Mn3Al2Ge (space group Pmmm) was studied in r2SCAN, where its incompressibility equals 94 GPa.
Ba2PaBi3 (space group C2/m, monoclinic) was studied in r2SCAN, where its V/N equals 40.3 Å3/atom.
Within r2SCAN, La3Ge2Si2 (space group Immm, orthorhombic) is found to have a formation energy from the elements of -0.83 eV atom⁻¹.
Within GW (G0W0 from r²SCAN), perfluoroethane (space group C2/m, monoclinic) is found to have a calculated band-gap energy of 14.23 eV.
Dy3FeSi2 (space group Pnma, orthorhombic) was studied in r2SCAN, where its formation energy from the elements equals -0.61 eV atom⁻¹.
Within HSE06, Ba3SnN (space group P63/mmc) is found to have a calculated band-gap energy of 0.00 eV.
Within r2SCAN, the half-Heusler ScPdSb (110) surface (space group F-43m, cubic) is found to have a specific surface energy of 1.32 J m-2.
The (001) surface of ReRh2Pt2 (space group I4/mmm) was studied in r2SCAN, where its workfunction equals 5.73 eV.